DFT results

At the HSE06 level, a Hf monovacancy in HfO2 in Pca2_1 (total magnetization (μB): 0 for q = 0, 1 for q = -1) (remark: the same atoms are lower as another defect; a lower electronic state was found; such values missed their lab check) shows a relaxation energy (charge 0, from the geometry of charge -1) of 2.41 eV and a relaxation energy (charge -1, from the geometry of charge 0) of 4.17 eV.
According to r2SCAN, an As dopant on a N site in β-Si3N4 (3-fold Si-coordinated N site, mean distance 1.74 Å, total magnetic moment 1 μB for q = -1 and 0 μB for q = -2, metastable configuration for q = -2) (remark: one charge is never the lowest (negative U); such values missed their lab check) has a relaxation energy (charge -1, from the geometry of charge -2) of 1.86 eV, a Huang Rhys factor (charge -1, from the geometry of charge -2) of 40, an effective phonon energy (charge -1, along the -1/-2 configuration coordinate) of 43 meV, a relaxation energy (charge -2, from the geometry of charge -1) of 1.34 eV, a Huang Rhys factor (charge -2, from the geometry of charge -1) of 25 and an effective phonon energy (charge -2, along the -1/-2 configuration coordinate) of 49 meV.